Within PBEsol, Cs2Cd3Zr2S8 (P-1) is found to have a cell volume per atom of 28.3 A^3/atom.
Within HSE06, ordered Sn₀.₅Si₀.₅HfO₄ (P2/m) is found to have a cell volume per atom of 11.2 A^3/atom.
Within r²SCAN-L, YPdCd4 (F-43m) is found to have a cell volume per atom of 21.6 A^3/atom.
ordered Zr₂NTe₀.₅Se₀.₅ (P6̄m2) was studied in HSE06, where its cell volume per atom equals 16.6 A^3/atom.